Cl2 Li5 P1 Se4 (Amm2) was studied in r2SCAN, where its electronic contribution to the dielectric constant from r2SCAN equals 4.23.
Na2CaSbH (P4/mmm) was studied in HSE06, where its calculated energy gap equals 1.07 eV.
Cl2 O3 Te1 Zn2 (P2<sub>1</sub>/m) was studied in r²SCAN+rVV10 (remark: without LO-TO splitting), where its highest optical phonon frequency at Γ equals 754 cm-1.
PbSnF4 (P2/c) was studied in r²SCAN, of the electrons alone, at long wavelengths, where its birefringence Δn equals 0.055 and its index of refraction equals 1.888.